Formula, Symmetry, System, Theory, Remark, Result
Au2 In1 Zr3, P4/mmm, "neutral Zr vacancy defect (next to 4 Au, 4 In and 4 Zr), 24-atom supercell, referenced to the pure elements", PET-OMat-S (machine-learned potential), -, ΔE_f 1.76 eV
wurtz-stannite Ag2CdSiS4, -, "Sb at the Si position, 1-in-4 replacement", r2SCAN+rVV10, -, net spin magnetisation per cell 1 μ_B; maximum spin magnetic moment on a single atom 0.242 μ_B
Ca1 Cd2 Cs2 O4, C2/m, -, HSE06, -, cell length a 13.71 Å; b lattice parameter 3.773 Å; lattice parameter c 9.592 Å
Cd3 Mg2 S3 Se2, Imm2, "As at the S position (site 2 of 3), 1-in-9 replacement", HSE03, -, calculated largest spacing between adjacent energy levels near the Fermi level 1.110 eV; calculated E_gap (HOMO-LUMO) 0.598 eV; net spin magnetisation per cell 1 μ_B; maximum spin magnetic moment on a single atom 0.425 μ_B
Co3NiSi8, P4/mmm, "Mn substituting for Co (site 1 of 2), 1 in 12", r2SCAN, -, ΔE_sub 1.72 eV
TiRh5Zn2, I4/mmm, "(100) surface, 7.8 Å film", HSE12, -, vacuum work function 4.73 eV
Al1 Mg2 Zn3, R-3m, "Hg at the Zn position, 1-in-12 replacement", r2SCAN, -, density of states within about 0.4 eV of the Fermi energy 0.307 states/eV per atom
Ge1 Si1 Ti4, P4/mcc, "(101) slab, d_slab = 5.8 Å", HSE06, doubtful: it includes the strain energy of another functional's geometry, E_surf 2.18 J/m^2
Al2 B2 Ga1 N1 P4, Imm2, -, PET-MAD-S 1.6 (machine-learned potential), -, V/N 14.7 A^3/atom
Al1 Co1 Pt1 Ti1, R3m, "neutral antisite Pt on the Co sublattice, 32-atom supercell, referenced to the pure elements", r2SCAN+rVV10, -, ΔE_f -0.02 eV
Mo1 Nb4, I4/m, "(110) slab, d_slab = 5.1 Å", mBEEF, doubtful: it includes the strain energy of another functional's geometry, E_surf 2.53 J/m^2
Cu1 P2 Pd7, I4/mmm, "(100) slab, d_slab = 7.8 Å", PET-MAD-S 1.6 (machine-learned potential), -, E_surf 1.35 J/m^2